First-principles data

According to RPBE//rev-vdW-DF2, HCO* on Ru(0001) at an EtCp precoverage of 1.9 nm⁻² (slab cell with a surface area of 1.59 nm²) (remark: the same calculation in rev-vdW-DF2 missed its lab check on clean surfaces; an adsorbed state may be short-lived; the clean surface's cell may differ in width) has a change in adsorption energy relative to the clean surface (positive = weaker binding) of 0.47 eV. At the rev-vdW-DF2 level, H-precovered Mo(321) (10.8 H per nm²) with adsorbed MoO2Br2 (slab cell with a surface area of 1.11 nm²) (remark: this method missed its lab check on clean surfaces; it may split as it lands; a ligand has nearly left the adsorbed molecule; an adsorbed state may be short-lived) shows a change in adsorption energy relative to the clean surface (positive = weaker binding) of 1.45 eV. At the r²SCAN+rVV10//rev-vdW-DF2 level, SiH2Cl2 adsorbed on the mixed cobalt/silicon-terminated (100) face of CoSi already covered with 8.5 chlorine atoms per square nanometer (slab cell with a surface area of 1.17 nm²) (remark: the same calculation in rev-vdW-DF2 missed its lab check on clean surfaces; the surface itself rearranges; it may split as it lands; an adsorbed state may be short-lived; the slab's lower magnetic state isn't used; it binds differently on the clean surface) shows a change in adsorption energy relative to the clean surface (positive = weaker binding) of 1.55 eV. At the r²SCAN+rVV10//rev-vdW-DF2 level, AlCp adsorbed on Al-terminated θ-CuAl2(001) precovered with 10.9 Al per nm² (1.46 nm² cell) (remark: the same calculation in rev-vdW-DF2 missed its lab check on clean surfaces; it binds differently on the clean surface) shows a change in adsorption energy relative to the clean surface (positive = weaker binding) of -0.63 eV. At the r²SCAN+rVV10//rev-vdW-DF2 level, SiH3 adsorbed on Ni/Si-terminated NiSi(111) precovered with 0.6 iPr-dad per nm² (1.54 nm² cell, iPr-dad: 1,4-diisopropyl-1,4-diazabutadiene) (remark: the same calculation in rev-vdW-DF2 missed its lab check on clean surfaces; the clean surface's cell may differ in width) shows a change in adsorption energy relative to the clean surface (positive = weaker binding) of -0.03 eV. At the optB88-vdW//rev-vdW-DF2 level, Rh(C2H4)2(acac) adsorbed on Rh(211) precovered with 11.2 B per nm² (1.78 nm² cell, acac: acetylacetonate) (remark: the same calculation in rev-vdW-DF2 missed its lab check on clean surfaces; it binds differently on the clean surface) shows a change in adsorption energy relative to the clean surface (positive = weaker binding) of -0.04 eV. According to RPBE//rev-vdW-DF2, atomic H adsorbed on Ir(111) precovered with 1.2 (MeCp) per nm² (slab cell with a surface area of 1.61 nm²) (remark: the same calculation in rev-vdW-DF2 missed its lab check on clean surfaces; the clean surface's cell may differ in width) has a change in adsorption energy relative to the clean surface (positive = weaker binding) of 0.10 eV. At the optB88-vdW//rev-vdW-DF2 level, SiH3Cl_ad on the Si termination of tetragonal MoSi2(112) already bearing Mo adatoms at an areal density of 19.4 nm⁻² (slab cell with a surface area of 1.24 nm²) (remark: the same calculation in rev-vdW-DF2 missed its lab check on clean surfaces; an adsorbed state may be short-lived; it may split as it lands; it binds differently on the clean surface) shows a change in adsorption energy relative to the clean surface (positive = weaker binding) of -0.55 eV. According to optB88-vdW//rev-vdW-DF2, SiH2Cl2 adsorbed on Si-terminated C54-TiSi2(111) precovered with 8.8 Si per nm² (1.36 nm² cell) (remark: the same calculation in rev-vdW-DF2 missed its lab check on clean surfaces; an adsorbed state may be short-lived; it binds differently on the clean surface) has a change in adsorption energy relative to the clean surface (positive = weaker binding) of -0.04 eV.